Calculated properties

[HSE] double perovskite MnZnLa2O6: electronic part of the relative permittivity (ε_el) = 5.28, RI = 2.30, birefringence = 0.028, sub-gap reflectivity R = 0.155, electronic contribution to the polarizability = 16.7 Å³ per formula unit
[r²SCAN] rhombohedral BaZrB2O6 (R-3): electronic part of the relative permittivity (ε_el) = 3.28, ionic permittivity = 10.2, RI = 1.81, birefringence = 0.146, sub-gap reflectivity R = 0.083, electronic contribution to the polarizability = 13.5 Å³ per formula unit
[HSE] C2H10N2Nd2O16S4 (P-1): electronic part of the relative permittivity (ε_el) = 2.61, RI = 1.62, birefringence = 0.062, sub-gap reflectivity R = 0.055, electronic contribution to the polarizability = 30.7 Å³ per formula unit
[r²SCAN] ZnBe2Te3 (Cc): electronic part of the relative permittivity (ε_el) = 7.22, ionic permittivity = 1.85, RI = 2.69, birefringence = 0.018, sub-gap reflectivity R = 0.209, electronic contribution to the polarizability = 23.7 Å³ per formula unit
[r²SCAN] tetragonal Ta9O25P (I-4): electronic part of the relative permittivity (ε_el) = 4.46, RI = 2.11, birefringence = 0.032, sub-gap reflectivity R = 0.128, electronic contribution to the polarizability = 59.7 Å³ per formula unit, frequency of the highest polar LO mode = 1120 cm-1
[HSE] tetragonal AlGaMgTe4 (I-4): electronic part of the relative permittivity (ε_el) = 6.90, RI = 2.63, birefringence = 0.050, sub-gap reflectivity R = 0.201, electronic contribution to the polarizability = 35.5 Å³ per formula unit
[r²SCAN] triclinic CsSbO5H4 (P-1): electronic part of the relative permittivity (ε_el) = 2.65, ionic permittivity = 3.65, RI = 1.63, birefringence = 0.034, sub-gap reflectivity R = 0.057, electronic contribution to the polarizability = 11.7 Å³ per formula unit
[HSE] tetragonal MgCs3H5 (I4/mcm): electronic part of the relative permittivity (ε_el) = 2.89, RI = 1.70, birefringence = 0.008, sub-gap reflectivity R = 0.067, electronic contribution to the polarizability = 20.4 Å³ per formula unit